With revTPSS, we obtain for Rh<sub>2</sub>Si<sub>2</sub>Y (I4/mmm) (at 2 GPa) a N(E) within ~0.2 eV of E<sub>F</sub> of 0.401 states/eV per atom. With PBEsol, we obtain for Li<sub>2</sub>MgSn (P4/mmm) a N(E) within ~0.2 eV of E<sub>F</sub> of 0.269 states/eV per atom. With PBE, we obtain for SnTi<sub>2</sub> (P6<sub>3</sub>/mmc) (-1% biaxial strain in the (0001) plane) (remark: doubtful) a N(E) within ~0.2 eV of E<sub>F</sub> of 0.587 states/eV per atom. With PBE, we obtain for AgCoGaSb (Pmn2<sub>1</sub>) a N(E) within ~0.2 eV of E<sub>F</sub> of 0.576 states/eV per atom. With GFN1-xTB (tight binding), we obtain for MoNbS<sub>3</sub> (P2<sub>1</sub>/m) (+0.75% shear strain between [001] and [010]) a N(E) within ~0.2 eV of E<sub>F</sub> of 0.409 states/eV per atom, a strain energy of 0.110 meV atom⁻¹ and a shear stress of 0.294 GPa. With PBE, we obtain for Fe<sub>3</sub>Pd<sub>2</sub> (P4/mmm) a N(E) within ~0.2 eV of E<sub>F</sub> of 0.754 states/eV per atom, a spin polarization near the Fermi level of -55.82 % and a largest local spin magnetic moment μ<sub>spin</sub> of 2.989 μB. Calculations on a two-dimensional structure of HfTe<sub>2</sub> with PBE (remark: doubtful) yield a N(E) within ~0.2 eV of E<sub>F</sub> of 0.294 states/eV per atom. Calculations on AlAsGaN (P3m1) (-0.75% uniaxial strain along [0001]) with AM05 yield a N(E) within ~0.2 eV of E<sub>F</sub> of 0.102 states/eV per atom. With PBE, we obtain for AgCuNi<sub>4</sub>Sn<sub>2</sub> (R-3m) (+2.4% uniaxial strain along [1-100]) a N(E) within ~0.2 eV of E<sub>F</sub> of 0.591 states/eV per atom, a strain energy of 0.898 meV atom⁻¹ and an applied uniaxial stress (σ > 0 for tension) of 0.442 GPa. With RPBE, we obtain for AlAuFeMn (F-43m) (on the lattice of MnFeNiAl) a N(E) within ~0.2 eV of E<sub>F</sub> of 0.405 states/eV per atom, an average band velocity magnitude at E<sub>F</sub> of 4.655 10⁵ m/s, a spin polarization near the Fermi level of 32.93 % and a largest local spin magnetic moment μ<sub>spin</sub> of 2.999 μB. Calculations on CuPt-ordered GaAs<sub>0.5</sub>Sb<sub>0.5</sub> (-1.5% uniaxial strain along [0001], other dimensions held) with PBE yield a N(E) within ~0.2 eV of E<sub>F</sub> of 0.028 states/eV per atom, a strain energy of 2.191 meV atom⁻¹ and an applied uniaxial stress (σ > 0 for tension) of -1.741 GPa. With r2SCAN, we obtain for InFeNP (Pmm2) (+3% biaxial strain in the (001) plane) a N(E) within ~0.2 eV of E<sub>F</sub> of 0.571 states/eV per atom and an average band velocity magnitude at E<sub>F</sub> of 3.683 10⁵ m/s. Calculations on LaRhSi3 (I4mm) (+2.4% shear strain between [100] and [001]) with PBE yield a N(E) within ~0.2 eV of E<sub>F</sub> of 0.353 states/eV per atom. With r2SCAN+D3(BJ), we obtain for AuCu<sub>2</sub>In (F-43m) (at 16 GPa) a N(E) within ~0.2 eV of E<sub>F</sub> of 0.234 states/eV per atom and an average band velocity magnitude at E<sub>F</sub> of 13.94 10⁵ m/s. Calculations on Co<sub>3</sub>Fe (C2/m) with PBEsol yield a N(E) within ~0.2 eV of E<sub>F</sub> of 0.942 states/eV per atom, an average band velocity magnitude at E<sub>F</sub> of 3.078 10⁵ m/s, a spin polarization near the Fermi level of -66.80 % and a largest local spin magnetic moment μ<sub>spin</sub> of 2.590 μB. Calculations on a sheet of NbSnS2Se2 (on the lattice of VSnS2Se2) with LDA yield a N(E) within ~0.2 eV of E<sub>F</sub> of 0.384 states/eV per atom. Calculations on A15 PtTi<sub>3</sub> with PBEsol yield a N(E) within ~0.2 eV of E<sub>F</sub> of 1.236 states/eV per atom. Calculations on a two-dimensional structure of SbScSe<sub>2</sub>Te<sub>2</sub> with PBE yield a N(E) within ~0.2 eV of E<sub>F</sub> of 0.365 states/eV per atom. Calculations on rutile IrO<sub>2</sub> with LDA yield a N(E) within ~0.2 eV of E<sub>F</sub> of 0.447 states/eV per atom. Calculations on AsGeNZn (P3m1) with PBEsol yield a N(E) within ~0.2 eV of E<sub>F</sub> of 0.515 states/eV per atom. With PBEsol, we obtain for a two-dimensional structure of Cl<sub>2</sub>Cu (+1% biaxial strain in its plane) a N(E) within ~0.2 eV of E<sub>F</sub> of 1.010 states/eV per atom and a largest local spin magnetic moment μ<sub>spin</sub> of 0.000 μB. Calculations on Se (Pm-3m) with PBEsol yield a N(E) within ~0.2 eV of E<sub>F</sub> of 0.472 states/eV per atom and an average band velocity magnitude at E<sub>F</sub> of 16.56 10⁵ m/s. Calculations on NbS<sub>2</sub>Sn (P6<sub>3</sub>/mmc) (at 1.5 GPa) with PBEsol (remark: doubtful) yield a N(E) within ~0.2 eV of E<sub>F</sub> of 0.314 states/eV per atom. Calculations on BiNbSe<sub>4</sub> (P-6m2) with WC yield a N(E) within ~0.2 eV of E<sub>F</sub> of 0.823 states/eV per atom. With PBEsol, we obtain for CdSb<sub>2</sub>Sn (R3m) (-4.5% biaxial strain in the (0001) plane) a N(E) within ~0.2 eV of E<sub>F</sub> of 0.244 states/eV per atom, an average band velocity magnitude at E<sub>F</sub> of 5.767 10⁵ m/s, a strain energy of 37.32 meV atom⁻¹ and an average of the two in-plane principal stresses (tension taken as positive) of -3.805 GPa. Calculations on LaMgTl (P-62m) (+1.6% uniaxial strain along [11-20]) with PBE (remark: doubtful) yield a N(E) within ~0.2 eV of E<sub>F</sub> of 0.282 states/eV per atom. With PBE, we obtain for Al<sub>2</sub>CaGa<sub>2</sub> (C2/m) (remark: doubtful) a N(E) within ~0.2 eV of E<sub>F</sub> of 0.241 states/eV per atom. Calculations on AgAuCu (I4mm) with LAK yield a N(E) within ~0.2 eV of E<sub>F</sub> of 0.272 states/eV per atom. Calculations on Ni<sub>3</sub>PtSi<sub>2</sub>Ti<sub>2</sub> (Pm) (-1.2% uniaxial strain along [001]) with PBEsol yield a N(E) within ~0.2 eV of E<sub>F</sub> of 0.469 states/eV per atom, a strain energy of 0.376 meV atom⁻¹ and an applied uniaxial stress (σ > 0 for tension) of -0.874 GPa. Calculations on NiPd (Pm-3m) with PBE yield a N(E) within ~0.2 eV of E<sub>F</sub> of 1.488 states/eV per atom, an average band velocity magnitude at E<sub>F</sub> of 2.715 10⁵ m/s, a spin polarization near the Fermi level of -63.71 %, a largest local spin magnetic moment μ<sub>spin</sub> of 0.803 μB and an energy difference ΔE with respect to the P4/mmm phase of 39.41 meV atom⁻¹. With RPBE, we obtain for As<sub>2</sub>CuMgSr (P3m1) (on the lattice of SrMgCuSb2) a N(E) within ~0.2 eV of E<sub>F</sub> of 0.608 states/eV per atom. Calculations on C54 Si<sub>2</sub>Ti (at 3 GPa) with PBEsol yield a N(E) within ~0.2 eV of E<sub>F</sub> of 0.357 states/eV per atom.